Simulation summary

Calculations on platinum-site arsenic in fluorite-type PtAl2 (1 in 16) with r2SCAN (remark: doubtful) yield a substitution energy of 1.5 eV.
With r2SCAN, we obtain for chromium-site manganese in A-site-ordered perovskite YCr4Cu3O12 (1 in 8) (remark: doubtful) a substitution energy of 1.0 eV.
With PBEsol, we obtain for yttrium-site hafnium in YInSe2 [R-3m] (1 in 7) a substitution energy of 2.1 eV.
Calculations on indium-site mercury in Au2CuIn [I-4m2] (1 in 9) with r2SCAN yield a substitution energy of 0.7 eV.
Calculations on I substituting for Te in RbAuTe [P63/mmc] (1 in 8) with SG4 yield a substitution energy of 0.5 eV.
With r2SCAN, we obtain for cobalt-site gold in Sc2Ru3Co [R-3m] (1 in 4) a substitution energy of 0.1 eV.
With PBEsol, we obtain for vanadium-site manganese (6-fold site) in NbV2 [P63/mmc] (1 in 24) a substitution energy of -0.6 eV.
With r²SCAN+SOC, we obtain for zinc-site gallium (site 2 of 4) in ordered Hg0.5Zn0.5S0.75Te0.25 [Pm] (1 in 8) a substitution energy of 1.0 eV.
With LDA, we obtain for selenium-site iodine (3-fold site) in GeSb2SeTe3 [Pm] (1 in 4) (remark: doubtful: it includes the strain energy of another functional's geometry) a substitution energy of -0.2 eV.
Calculations on indium-site sodium (7-fold site) in Pd3In7 [Im-3m] (1 in 28) with SOGGA (remark: doubtful: it includes the strain energy of another functional's geometry) yield a substitution energy of 0.9 eV.
Calculations on palladium-site copper (4-fold site) in La2Pd3AgP4 [C222] (1 in 9) with PBEsol yield a substitution energy of 0.8 eV.
Calculations on K substituting for La (15-fold site) in LaPtSn2 [P21/m] (1 in 8) with r²SCAN+SOC (remark: doubtful: it includes the strain energy of another functional's geometry) yield a substitution energy of 2.2 eV.
With LDA, we obtain for Ge substituting for As (next to 3 Al and 1 In) in In2Al2AsSb3 [Cm] (1 in 6) (remark: doubtful: it includes the strain energy of another functional's geometry) a substitution energy of 0.9 eV.
With r2SCAN, we obtain for barium-site yttrium in BaZrO3 [I4/mcm] (1 in 8) a substitution energy of 1.6 eV.
Calculations on Mn substituting for Zr in c-Zr3N4 [I-43d] (1 in 12) with WC (remark: doubtful: it includes the strain energy of another functional's geometry) yield a substitution energy of 5.1 eV.
With PBEsol, we obtain for gold-site cadmium (site 1 of 2) in Au4InSb [P2/c] (1 in 16) a substitution energy of -0.1 eV.
With LDA, we obtain for C substituting for S in TiS2 [I41/amd] (1 in 16) (remark: doubtful: it includes the strain energy of another functional's geometry) a substitution energy of 4.9 eV.
With r²SCAN+D3(BJ), we obtain for antimony-site bismuth in CuSbS [Pnma] (1 in 8) a substitution energy of 0.1 eV.
Calculations on sulfur-site tellurium in Ag2HgSiSSe3 [Cm] (1 in 4) with MACE-MPA-0 (machine-learned potential) yield a substitution energy of 0.5 eV.
With r2SCAN, we obtain for vanadium-site zirconium in VCr2AlB4 [Pmmm] (1 in 4) a substitution energy of 1.1 eV.
Calculations on nitrogen-site carbon in ordered Hf0.5Ti0.5N [R-3m] (1 in 14) with r2SCAN yield a substitution energy of 1.3 eV.
Calculations on tantalum-site niobium (site 5 of 5) in Ta5C2N3 [Cm] (1 in 15) with r²SCAN-L (remark: doubtful: it includes the strain energy of another functional's geometry) yield a substitution energy of 0.0 eV.
Calculations on aluminum-site cadmium (13-fold site) in TiFe2Al5 [I4/mmm] (1 in 20) with r2SCAN yield a substitution energy of 1.1 eV.
With PBEsol, we obtain for magnesium-site silver in MgScZnIn [F-43m] (1 in 8) a substitution energy of 0.0 eV.
With PET-MAD-S 1.6 (machine-learned potential), we obtain for molybdenum-site tungsten in Ti6MoFe [I4/mmm] (1 in 4) a substitution energy of 0.6 eV.
Calculations on oxygen-site fluorine in Na2LaO6I [R-3] (1 in 18) with SevenNet-l3i5 (machine-learned potential) yield a substitution energy of -1.6 eV.
With SevenNet-l3i5+D3(BJ) (machine-learned potential), we obtain for silicon-site palladium in orthorhombic SiSe2 (1 in 16) a substitution energy of 2.0 eV.
With HSE06, we obtain for Ba substituting for Sr in SrIrIn2 [Cmcm] (1 in 8) (remark: doubtful: it includes the strain energy of another functional's geometry) a substitution energy of 0.1 eV.
Calculations on Pd substituting for Al in β1-Cu3Al [Fm-3m] (1 in 8) with r²SCAN+rVV10 (remark: doubtful) yield a substitution energy of 0.6 eV.
Calculations on arsenic-site sulfur (site 1 of 5) in In5GaAs5Sb [Cm] (1 in 15) with r²SCAN+SOC (remark: doubtful: it includes the strain energy of another functional's geometry) yield a substitution energy of 0.0 eV.
Calculations on tungsten-site niobium in Sr2CaWN4 [Pmn21] (1 in 4) with PBEsol (remark: doubtful) yield a substitution energy of 1.1 eV.
With PBEsol, we obtain for titanium-site tantalum in TiPtNiZn [I-4m2] (1 in 8) a substitution energy of 1.1 eV.